Computed values

| crystal | space group | case | functional | remark | result |
|---|---|---|---|---|---|
| intermetallic Sr4HgPb2(11-20) slab | R-3m | 8.5-Å-thick slab | r²SCAN | - | surface energy 0.59 J/m2 |
| Cs2OsO2F4(010) slab | C2/m | 12.6-Å-thick slab | vdW-DF-cx | - | electron affinity 3.58 eV |
| NaGeCl3 | R3c | neutral vacant Na site, 30-atom host supercell | r²SCAN | - | mean outward shift of the defect site's first shell of neighbours 0.217 Å; largest shift of a host atom 0.610 Å |
| Ag4AlGa3S8 (silver aluminum gallium sulfide) | C2 | - | HSE06 | - | energy of mixing from AgGaS2 and AgAlS2 in the I-42d structure 0.597 meV/atom |
| Ag2SiTe3(010) slab | Cc | 13.3-Å-thick slab | HISS+SOC | doubtful: it includes the strain energy of another functional's geometry | surface energy 0.35 J/m2 |
| intermetallic Ta4Cr9 | R-3m | neutral vacant Ta site (16-fold site), 52-atom host supercell | HSE06 | - | density of states within about 0.4 eV of the Fermi level 0.568 states/eV per atom |
| CsNaTe (cesium sodium telluride) | P4/nmm | (100) surface, 13.1-Å-thick slab | MVS | - | ionization potential 4.08 eV |
| ordered InAs0.5Sb0.5 | P4/nmm | S substituting for As, site fraction 1/8 | PBEsol | - | density of states within about 0.4 eV of the Fermi level 0.404 states/eV per atom |
| CaMgCu2P2 (calcium magnesium copper phosphide) | P-3m1 | - | HSE06 | - | density of states within about 0.4 eV of the Fermi level 0.038 states/eV per atom |
| intermetallic Zr10Ti2PdIn3 | P4mm | intermediate pair configuration | HSE06 | doubtful: it includes the strain energy of another functional's geometry | interaction energy of the pair (negative for attraction) -0.242 eV |
| černýite (Cu2CdSnS4) | - | - | HSE12s | - | theoretical gap between filled and empty levels 1.284 eV |
| ordered Mg0.8Zn0.2In(110) slab | P4/mmm | 4.5-Å-thick slab | r2SCAN+SOC | doubtful | density of states within about 0.2 eV of the Fermi level 0.468 states/eV per atom |